## SiH2Cl2* dissociation to SiH2Cl* + Cl* on the (111) face of Si-terminated CoSi2 carrying 1.8 PF3 per nm², A = 1.12 nm²
rev-vdW-DF2 results
d_TS(Si-Cl), breaking bond: 2.35 angstrom
imaginary frequency of the transition state (magnitude, rigid slab): 116 1/cm
net Bader charge of the adsorbate at the transition state: -0.29 e
zero-point energy correction to the forward activation energy: -0.04 eV